{"compound": "ordered Ga0.125Al0.875N", "space_group": "Cm, no. 8", "system": "germanium-on-aluminum substitution, ordered alloy, 4b site with 4 N nearest neighbors at an average distance of 1.89 Å, under the growth conditions most favorable for the defect, Δμ_Ge = 0 eV and Δμ_Al = -2.23 eV relative to the elemental phases", "method": "r2SCAN with HSE06 band edges", "remark": "not checked against measurements", "charge-state +1 formation energy (EF at the VB maximum) [eV]": -1.94, "charge-state -1 formation energy (EF at the VB maximum) [eV]": 7.51, "charge-state -2 formation energy (EF at the VB maximum) [eV]": 13.40, "formation energy (EF = Eg/2) [eV]": 0.67}